We ran DFT (PBEsol) on AuNiIn2 (space group P3m1) and found that its enthalpy of formation is 0.1 eV per atom. We ran MACE-MPA-0 (machine-learned potential) on RuSrS₃ (space group Pnma) and found that its enthalpy of formation is -0.8 eV per atom.